Compound; Symmetry; Method; Formation energy [eV/atom]
CsBi2ClF6; R-3m; r2SCAN+rVV10; -2.52
cubic double perovskite Ba₂MgWO₆; -; r2SCAN+U; -3.00